Q: What does r2SCAN-D4/SMD//B3LYP-D4 give for the aqueous cleavage of the Si-C bond of Si(OH)3-CH2SiH3 (a cluster model of SiC or SiCO) by water (helped by ethylenediamine) (3 further explicit waters, etchant at 1 mol/L, associative path) (remark: this method missed its lab check; the change with temperature is unreliable)?
A: The log10 of the per-bond transition state theory rate in s⁻¹ at 80 °C in 1 M etchant is -4.6.